Calculated properties

yttrium aluminum germanide YAlGe (space group I4/mmm), cadmium-on-aluminum substitution, 1 in every 10 substituted | r2SCAN+rVV10 | DOS near EF (about ±0.4 eV): 0.370 states/eV per atom
barium scandium oxide Ba4Sc3O10 (space group I4/mmm) | GGA-PBEsol | DOS near EF (about ±0.4 eV): 0.951 states/eV per atom
Mg2TiIr5B2 (space group P4/mbm), Ta substituting for Ti, 1 in 4 | r2SCAN+SOC | DOS near EF (about ±0.4 eV): 0.184 states/eV per atom
radium lanthanum molybdenum oxide Ra2LaMoO6 (space group I4/mmm), fluorine-on-oxygen substitution, 1 in every 18 substituted | r²SCAN | DOS near EF (about ±0.4 eV): 0.491 states/eV per atom
yttrium scandium selenide Y4ScSe7 (space group Cm), phosphorus-on-selenium substitution (site 5 of 7), 1 in every 21 substituted | HSE03 | DOS near EF (about ±0.4 eV): 0.134 states/eV per atom
vanadium selenide V2Se (space group P4/nmm), bromine-on-selenium substitution, 1 in every 8 substituted | HISS | DOS near EF (about ±0.4 eV): 0.537 states/eV per atom
Pu4Se3S (space group Pm-3m) | PBEsol+SOC | DOS near EF (about ±0.4 eV): 2.424 states/eV per atom | maximum atom-resolved spin moment: 4.841 μB | magnitude of the largest atomic orbital magnetic moment: 2.196 μB | ΔE_mix vs. Fm-3m PuSe and Fm-3m PuS: 23.24 meV atom⁻¹
TiW4Si10 (space group I4/mmm), Cr substituting for W (site 1 of 2), 25% Cr | r²SCAN | DOS near EF (about ±0.4 eV): 0.190 states/eV per atom
La2IrIn8 (space group P4/mmm) | HSE12 | DOS near EF (about ±0.4 eV): 0.316 states/eV per atom
Rh-Pd-Zn-Al compound RhPdZnAl (space group P4mm), silver-on-rhodium substitution, 1 in every 8 substituted | vdW-DF-cx | DOS near EF (about ±0.4 eV): 0.372 states/eV per atom
trigonal BaSi2 (space group P-3m1) | HSE | DOS near EF (about ±0.4 eV): 0.211 states/eV per atom
Y-Sc-Rh-Pt compound YScRhPt (space group P4mm), neutral yttrium on the scandium site, 32 atoms per supercell | BEEF-vdW | DOS near EF (about ±0.4 eV): 0.576 states/eV per atom
TaSn2S3Se3 (space group P3m1), neutral selenium on the tin site (site 2 of 2), 36 atoms per supercell | r2SCAN+D3(BJ) | DOS near EF (about ±0.4 eV): 0.231 states/eV per atom
Ti-W-Mo-Co compound TiWMo2Co12 (space group P-6m2), tantalum-on-molybdenum substitution, 1 in every 6 substituted | HSE | DOS near EF (about ±0.4 eV): 0.435 states/eV per atom
Sr-Pt-Zn-Ga compound Sr2Pt4Zn3Ga (space group C222) | r²SCAN | DOS near EF (about ±0.4 eV): 0.323 states/eV per atom
TaMo (space group P4mm), neutral N interstitial, 24-atom cell | TASK | DOS near EF (about ±0.4 eV): 0.489 states/eV per atom
barium lanthanum vanadium oxide BaLaVO4 (space group Cmcm) | r²SCAN | DOS near EF (about ±0.4 eV): 0.245 states/eV per atom | electron spin polarization in an energy window around EF: 98.80 % | maximum atom-resolved spin moment: 1.551 μB
scandium gallium arsenide Sc10Ga3As3 (space group P-62m), titanium-on-scandium substitution (next to 3 As, 3 Ga and 2 Sc), 10% Ti-doped | r²SCAN (remark: doubtful: the average over energy may be far from the value at the Fermi level itself, and can even change the other way) | DOS near EF (about ±0.4 eV): 0.705 states/eV per atom
hafnium titanium germanide HfTiGe (space group P4/nmm), neutral oxygen interstitial, 24 atoms per supercell | r²SCAN | DOS near EF (about ±0.4 eV): 0.624 states/eV per atom
zinc tungsten fluoride ZnWF6 (space group R-3), neutral vacant tungsten site, 32 atoms per supercell | r²SCAN | DOS near EF (about ±0.4 eV): 0.572 states/eV per atom
Ti4Co3 (space group R-3), neutral Ti vacancy (next to 7 Co and 7 Ti), 28-atom cell | vdW-DF2 | DOS near EF (about ±0.4 eV): 1.191 states/eV per atom | electron spin polarization in an energy window around EF: 12.14 % | total spin moment per cell: 5.179 μB | maximum atom-resolved spin moment: 0.514 μB
Sc-Ni-In compound ScNi9In2 (space group C2/m) | HSEsol (remark: doubtful: the run may have ended in a false, metastable or unconverged electronic or spin state) | DOS near EF (about ±0.4 eV): 0.317 states/eV per atom | electron spin polarization in an energy window around EF: -12.29 % | maximum atom-resolved spin moment: 1.008 μB
Sr-Ca-La-In compound SrCaLa2In4 (space group R-3m), silver-on-indium substitution (14-fold site), 1 in every 16 substituted | r2SCAN+SOC | DOS near EF (about ±0.4 eV): 0.616 states/eV per atom
Li2NiO6I (space group R3), neutral vacant nickel site, 40 atoms per supercell | GGA-PBEsol | DOS near EF (about ±0.4 eV): 0.301 states/eV per atom | total spin moment per cell: 0.000 μB | maximum atom-resolved spin moment: 0.000 μB